{"compound": "Zr2Si", "space_group": "I4/mcm", "system": "(100) surface, 9.8 Å film", "method": "DFT (PBEsol)", "mean distance to the nearest neighbour [Å]": 2.710, "distance between the film's outermost nuclei [Å]": 8.328, "shortest distance between two atoms [Å]": 2.631}
{"compound": "V2O2ClBr", "space_group": "Pmm2", "system": "sheet, 2 layers", "method": "PBE+D3(BJ)", "remark": "doubtful", "work function [eV]": 4.9}
{"compound": "Ta₃BrCl₇", "system": "atomically thin sheet", "method": "DFT (PBEsol)", "mean distance to the nearest neighbour [Å]": 2.469, "height between the outermost atoms [Å]": 3.478, "lattice constant a [Å]": 6.724, "mean distance from Br to its 2 nearest neighbours [Å]": 2.725, "mean distance from Cl to its 2 nearest neighbours [Å]": 2.456}
{"compound": "BaAgAs", "space_group": "P63/mmc", "system": "neutral Ag vacancy, 24-atom cell", "method": "DFT (PBEsol)", "computed gap between filled and empty levels [eV]": 0.000}
{"compound": "AuCu I(110)", "system": "8.2 Å thick film", "method": "PET-OMAD-S (machine-learned potential)", "surface energy [J/m²]": 1.4}
{"compound": "Hg3Zn2SeTe4", "space_group": "Cm", "system": "(010) surface, 6.7 Å film", "method": "DFT (PBE)", "mean distance to the nearest neighbour [Å]": 2.645, "distance between the film's outermost nuclei [Å]": 5.086, "shortest distance between two atoms [Å]": 2.433}
{"compound": "cubic barium titanate", "method": "DFT (PBE)", "density [g/cm³]": 5.902, "mean distance to the nearest neighbour [Å]": 2.184, "lattice constant a [Å]": 4.033, "mean distance from Ba to its 12 nearest neighbours [Å]": 2.852, "measured": "density = 6 g/cm³ (cubic perovskite), a = 4.01 Å (cubic perovskite)"}
{"compound": "WGeSi", "space_group": "Cmcm, #63", "method": "r2SCAN meta-GGA", "density of states within about 0.2 eV of the Fermi level [states/eV per atom]": 0.114}
{"compound": "NbW₂Si₆(001)", "space_group": "Fmmm, #69", "system": "20.5 Å thick film", "method": "DFT (PBEsol)", "mean distance to the nearest neighbour [Å]": 2.590, "distance between the film's outermost nuclei [Å]": 18.38, "shortest distance between two atoms [Å]": 2.509}
{"compound": "Cu₂ScGaO₄", "space_group": "P-3m1, #164", "system": "cadmium at the scandium position, 1-in-4 replacement", "method": "PET-OMat-S (machine-learned potential)", "substitution energy [eV]": 7.0}
{"compound": "Heusler Ni2MnSb", "space_group": "Fm-3m", "method": "DFT (PBE)", "lattice constant a [Å]": 6.065, "measured": "a = 6.004 Å (L21, 298 K)"}
{"compound": "NiSn", "space_group": "Pnma", "system": "(100) surface, 8.8 Å film", "method": "r2SCAN+rVV10", "computed band gap [eV]": 0.0}
{"compound": "CaI2", "space_group": "Pnnm", "method": "HSE06@PBE", "computed band gap [eV]": 4.7, "measured": "CaI2 (P-3m1): band gap = 6.0 eV"}
{"compound": "HfAl₂Ru₃", "space_group": "P-3m1, #164", "method": "DFT (PBEsol)", "formation energy [eV per atom]": -0.7}
{"compound": "GaAlAsSb(11-20)", "space_group": "P3m1, #156", "system": "4.2 Å thick film", "method": "r2SCAN meta-GGA", "ionization potential [eV]": 5.6}
{"compound": "MnP-type palladium monogermanide(100)", "system": "11.4 Å thick film", "method": "PET-OMat-S (machine-learned potential)", "surface energy [J/m²]": 1.2}
{"compound": "NbWS₄", "system": "tantalum at the niobium position in a sheet, 1-in-6 replacement", "method": "DFT (PBEsol)", "work function [eV]": 5.9}
{"compound": "YScAlN₃(11-20)", "space_group": "P3m1, #156", "system": "4.7 Å thick film", "method": "DFT-LDA", "computed smallest direct gap [eV]": 0.618}
{"compound": "Cs₃ScV₂O₈", "space_group": "P-3m1, #164", "system": "neutral missing cesium atom (12-fold site), cell size N_atoms = 28", "method": "DFT (PBE)", "net spin moment of the cell [μB]": 1, "largest spin moment on one atom [μB]": 0.084}
{"compound": "Sn₂GeSi₃P₆", "system": "atomically thin sheet", "method": "PBE0@PBE", "remark": "doubtful", "electron affinity [eV]": 3.5}
{"compound": "SiGe₅N₈", "space_group": "Pm, #6", "system": "aluminum at the germanium position (site 5 of 5), 1-in-10 replacement", "method": "DFT (PBEsol)", "remark": "doubtful", "net spin moment of the cell [μB]": 0.395, "largest spin moment on one atom [μB]": 0.159}
{"compound": "PbGeCl₄", "space_group": "Pmn2₁, #31", "method": "DFT (PBE)", "formation energy [eV per atom]": -1.0}
{"compound": "rock-salt sodium hydride", "system": "neutral missing sodium atom, cell size N_atoms = 32", "method": "DFT (PBEsol)", "net spin moment of the cell [μB]": 1, "largest spin moment on one atom [μB]": 0.037}
{"compound": "NaSc₂AgO₄", "space_group": "C2/m, #12", "method": "MACE-MPA-0+D3(BJ) (machine-learned potential)", "lowest optical phonon at the zone centre (negative if imaginary) [cm⁻¹]": 20.54}